Simulation summary

When Th at the Ir(111)‖3C-SiC(111) coincidence interface, SiC being Si-terminated (interfacial solute density of one atom per 0.77 nm², 4:3 surface cells in coincidence at 30°, SiC side strained by 1.9% and 1.9%) is calculated with r²SCAN (remark: not checked against measurements; an idealized interface, with no sites tried inside the SiC; the conductor would break within itself first; includes a transfer of charge that parted faces wouldn't have), the ΔE$_{seg}$ (free surface) for a solute moving from a bulk Ir substitutional site onto the SiC fracture surface, negative if bound is -1.31 eV.
We ran r²SCAN on O-doped Σ9 (114)[1$\bar{1}$0] symmetric tilt grain boundary of fcc Ir (1.25 nm² per solute atom) (remark: not checked against measurements; the parted cell's thin grains changed as it relaxed) and found that its E(solute at its most stable site on either fracture surface) − E(solute on a substitutional site in bulk Ir) is -4.05 eV.
We ran r²SCAN on Ru segregant at the Ti-terminated Ir(111)/TiN(111) coincidence interface (interfacial solute density of one atom per 1.02 nm², 16:13 surface cells in coincidence at 13.9°, TiN side strained by 0.8% and 0.8%) (remark: not checked against measurements; an idealized interface, with no sites tried inside the TiN; the conductor would break within itself first) and found that its solute segregation energy to the free Ir fracture surface relative to a substitutional site in bulk Ir (negative if bound) is -0.09 eV.
We ran r²SCAN on O at the Ir(111)/β-Si$_3$N$_4$(0001) coincidence interface (interfacial solute density of one atom per 1.60 nm², 25:3 surface cells in coincidence at 30°, Si$_3$N$_4$ side strained by 3.2% and 3.2%) (remark: not checked against measurements; an idealized interface, with no sites tried inside the Si3N4; includes a transfer of charge that parted faces wouldn't have) and found that its ΔE$_{seg}$ (free surface) for a solute moving from a bulk Ir substitutional site onto the Si$_3$N$_4$ fracture surface, negative if bound is -2.77 eV.
When interfacial F in the Ir(111)/Ta-TaN(0001) coincidence interface (Ta-terminated TaN, WC structure type) (interfacial solute density of one atom per 1.02 nm², 16:13 surface cells in coincidence at 13.9°, TaN side strained by 2.7% and 2.7%) is calculated with r²SCAN (remark: not checked against measurements; an idealized interface, with no sites tried inside the TaN; the host has moments that may be an artifact; the conductor would break within itself first), the ΔE$_{seg}$ (free surface) for a solute moving from a bulk Ir substitutional site onto the TaN fracture surface, negative if bound is -7.06 eV.